Computed values

With transition-state theory on RPBE//r²SCAN+rVV10, we obtain for the reaction O-H* + SiH3(NSi2H6) → O-SiH3* + disilazane (first ligand exchange) on α-cristobalite SiO2(101) with 4.9 single silanols per nm² (1.63 nm² cell) (remark: r2SCAN+rVV10 missed its lab check on barriers) a lg(r/s⁻¹) per free surface site, gas → TS, 1 Torr, 100 °C of -16.7, a lg(r/s⁻¹) per free surface site, gas → TS, 1 Torr, 200 °C of -13.2, a lg(r/s⁻¹) per free surface site, gas → TS, 1 Torr, 300 °C of -11.0 and a lg(r/s⁻¹) per free surface site, gas → TS, 1 Torr, 400 °C of -9.3.
With transition-state theory on ωB97M-V//r²SCAN+rVV10 with a CCSD(T) cluster correction, we obtain for the etch step (*Si)2(*SiH)SiH + H2(g) → (*Si)(*SiH)SiH2 + *SiH (H2 breaking the Si-Si back bond) on Si(100)-(2×1), with one H on each dimer atom (1.18 nm² cell) (remark: r2SCAN+rVV10 missed its lab check on barriers) a log10 of the pseudo-first-order rate constant in s⁻¹ per free site, from the gas at 1 Torr and 25 °C of -44.5, a log10 of the pseudo-first-order rate constant in s⁻¹ per free site, from the gas at 1 Torr and 250 °C of -23.7 and a log10 of the pseudo-first-order rate constant in s⁻¹ per free site, from the gas at 1 Torr and 600 °C of -12.6.
With transition-state theory on rev-vdW-DF2//r²SCAN+rVV10, we obtain for the reaction SiCl2(g) + H* → SiHCl2* (insertion in a surface bond) at a surface Ge atom next to Si on hydrogen-covered silicon (001) 2×1 surface (2.36 nm² cell) (remark: not checked against measurements) a lg(r/s⁻¹) per free surface site, gas → TS, 1 Torr, 400 °C of 0.3, a lg(r/s⁻¹) per free surface site, gas → TS, 1 Torr, 600 °C of 0.6, a lg(r/s⁻¹) per free surface site, gas → TS, 1 Torr, 800 °C of 0.9, a lg(r/s⁻¹) per free surface site, gas → TS, 1 Torr, 1000 °C of 1.1, a log10(k/s⁻¹) from the adsorbed state at 400 °C of 7.7 and a log10(k/s⁻¹) from the adsorbed state at 600 °C of 8.9.